formula & case & theory & remark & oxygen–silicon bond length [angstrom] & surface–adsorbate O–Si bond length [angstrom] \\
\hline
amorphous SiO$_2$ bearing 4.1 OH groups per square nanometer & surface O atom (bonded to Si, and to Si of the adsorbate; 0.4 Å below the adsorbate-free surface's top heavy atom) beside the adsorbed product of the step O-H* + Si(nPr)Cl3 → O-Si(nPr)Cl2* + HCl, coverage 0.69 per nm² & r2SCAN+rVV10 & one small patch, and a learned potential made the glass; the surface is metastable, as it has a lower form; the product may have lower forms & 1.61 & 1.61 \\